- Sn$_2$Pd$_{13}$Co$_2$Hf$_3$ (C2/m, No. 12): GGA-PBEsol bulk modulus B$_0$ 192 GPa
- Ga$_2$PdO$_5$ (C2/c, No. 15): r²SCAN magnetization M 0.00 μ_B/atom
- Al$_3$Fe$_4$Mn(110) slab (I4/mmm, No. 139): r²SCAN γ$_{surf}$ 1.75 J m⁻²
- Sn₂GaCoSb₃ (Cm, #8): r²SCAN+rVV10 atomic volume 23.6 Å3/atom
- MgHgSi2P4 (I-4): r²SCAN magnetization M 0.00 μ_B/atom
- TiP$_3$N$_6$ (Pca2$_1$, No. 29): r²SCAN+rVV10 density 3.29 g cm⁻³, ΔE vs. competing phases -25 meV per atom, E$_{coh}$ 5.26 eV atom⁻¹
- calcium tetraborate (Pmn2$_1$, No. 31): r²SCAN enthalpy of formation -2.80 eV atom⁻¹; vs observed: CaB4O7 (P21/c): formation enthalpy = -3360.3 kJ/mol (single crystal, 298 K)
- Nb$_5$Ba$_2$O$_9$ (P4/mmm, No. 123): r²SCAN shear modulus of elasticity 116 GPa, elastic modulus 290 GPa
- Ta$_3$TiBa$_4$O$_{12}$(101) slab (P4/mmm, No. 123): GGA-PBEsol γ$_{surf}$ 1.48 J m⁻²
- Mg$_4$Y$_2$C$_3$Se (P2$_1$/m, No. 11): r²SCAN calculated E$_{gap}$ 0.00 eV
- Cu$_4$MgY(110) slab (Cmmm, No. 65): r²SCAN γ$_{surf}$ 1.25 J m⁻²
- Sc2Ag3Sb3 (R3c): r²SCAN atomic volume 23.9 Å3/atom
- Cs$_3$As$_7$ (F$\bar{4}$3m, No. 216): HSE06 calculated E$_{gap}$ 1.80 eV
- NaCl-type PaP: r²SCAN enthalpy of formation -1.46 eV atom⁻¹
- Ni$_3$Ge$_2$ (P$\bar{6}$m2, No. 187), no spin: r²SCAN density 8.37 g cm⁻³, E$_{coh}$ 4.57 eV atom⁻¹, DOS at the Fermi level 0.434 per eV per atom
- TiGa$_2$MgO$_6$ (P$\bar{1}$, No. 2): r²SCAN+rVV10 magnetization M 0.00 μ_B/atom
- TaMnBaNaO$_6$ (F$\bar{4}$3m, No. 216): HSE06 enthalpy of formation -2.44 eV atom⁻¹
- BiCrTb$_3$Nd$_3$Te (P$\bar{6}$, No. 174), double counting: fixed, bands: r2scan, kelvin: 600: r²SCAN+DMFT at 600 K with a fixed double counting (remark: 4f levels left out) share of the density of states projected onto magnetic ions at the poorer gap edge in dynamical mean-field theory (0 if there is no gap or a wide band sets it) 0.00 %
- Ti$_3$Cs$_{45}$O$_{28}$ (R3, No. 146): r²SCAN+U (remark: the magnetic order is undecided) magnetization M 0.01 μ_B/atom
- Ba5Sb4 (Cmce): r²SCAN+rVV10 shear modulus of elasticity 16 GPa, elastic modulus 40 GPa
- Sr3BiO5 (P-1): r²SCAN magnetization M 0.00 μ_B/atom
- Be$_4$IrLu (F$\bar{4}$3m, No. 216): r²SCAN atomic volume 11.4 Å3/atom
- Ti$_4$B$_2$N (P2$_1$/m, No. 11): r²SCAN atomic volume 11.5 Å3/atom
- Sc4FeSe (Pnma): r²SCAN atomic volume 20.4 Å3/atom